DFT results

At the LAK on r²SCAN geometries level, an O atom (bonded to 1 In, 1 Ga and 2 Zn; 3.26 Å from the defect) at an O vacancy holding one H (charge +1; as H on metal; the missing O was bonded to 1 In, 1 Ga and 1 Zn; nearest metals Ga at 2.0 Å, In at 2.3 Å, Zn at 2.5 Å, Ga at 2.8 Å and Ga at 3.2 Å) in amorphous InGaZnO₄ (remark: such values missed their lab check; a learned potential made the glass) shows an oxygen-17 quadrupolar coupling C_Q of 1.67 MHz.